Simulation summary

Task: estimate the HSE06 result for KAuS (space group No. 63).
Answer: electronic permittivity 3.95, lowest optical vibration at Γ 32 cm⁻¹ and highest vibration at Γ, with the longitudinal shift 359 cm⁻¹

Task: estimate the r²SCAN+rVV10 result for BaHS(BH$_4$) (space group No. 8).
Answer: shear modulus 7.3 GPa and Young's modulus 19.6 GPa

Q: What does HSE06 give for (NH$_4$)$_3$Si$_4$H$_8$Cl$_3$ (space group No. 3)?
A: The calculated least direct gap is 3.86 eV.

Q: What does r²SCAN+rVV10 give for ThBiSb (space group No. 129)?
A: The density is 10.14 g/cm³, the cohesive energy is 4.74 eV/atom and the states at Fermi level is 0.318 per eV per atom.

Task: estimate the r2SCAN result for Mg$_3$Zn$_2$O$_5$ (space group No. 139).
Answer: energy of formation -2.40 eV/atom

Q: What does r2SCAN give for CaTiN$_2$ (space group No. 129)?
A: The energy of formation is -1.62 eV/atom.

Task: estimate the r²SCAN+rVV10 with independent particles and G0W0's gap, at long wavelengths result for KBa3SnSb (space group Pmc21) (gap: G0W0, wavelength: 1064, thickness: 500).
Answer: long-wave refractive index by independent particles 3.27 and long-wave birefringence by independent particles 0.150

Task: estimate the r2SCAN result for Tb$_3$Te$_4$Br (space group No. 62).
Answer: mean linear thermal expansion at 300 K in the full quasi-harmonic approximation by r2SCAN 15.0 10⁻⁶/K, share of the positive part of the expansion at 300 K that modes with a negative Grüneisen parameter cancel, by r2SCAN 0.0 %, lowest thermal expansion in any direction at 300 K by r2SCAN 6.4 10⁻⁶/K, highest thermal expansion in any direction at 300 K by r2SCAN 21.7 10⁻⁶/K and thermal expansion along the least expanding axis at 300 K by r2SCAN 6.4 10⁻⁶/K

Task: estimate the HSE06 result for CaCd(SeCN)$_4$ (space group No. 5).
Answer: calculated least direct gap 3.66 eV

Q: What does DD-r²SCANH give for lithium sodium carbonate (NaLiCO$_3$) (space group No. 189)?
A: The excess of the least direct gap over the band gap by DD-r2SCANH is 0.00 eV.

Task: estimate the r2SCAN result for Ca2SnGeTe4 (space group Cm).
Answer: volume 32.1 Å³/atom

Task: estimate the r²SCAN+rVV10 result for Si$_9$Sb (space group No. 119).
Answer: volume 21.2 Å³/atom